Computed values

DD-PBE0 on HSE06 geometries run on wurtzite aluminum nitride, S-vacancy pair (S_N–V_Al), defect charge 0, total spin 1, approximate point group Cs finished: net spin on all the Al atoms = 0.04 electrons, net spin on all the N atoms = 1.87 electrons, net spin on all the S atoms = 0.09 electrons